r2SCAN predicts that intermetallic La2AgAu2 (space group P4/mbm) has a N(EF) including spin-orbit coupling of 0.78 per eV per atom. r2SCAN predicts that Ba5Pd2Sb (space group I4/mcm) has a V/N of 37.3 Å³ per atom. r2SCAN gives intermetallic Pd2CuZn (space group Fm-3m) a dNN(Pd–Cu) of 2.60 Å and a dNN(Pd–Zn) of 2.60 Å. HSE06 predicts that intermetallic ScNiRhSn (space group F-43m) has a magnitude of the largest Ni magnetic moment within atomic spheres of 0.83 Bohr magnetons.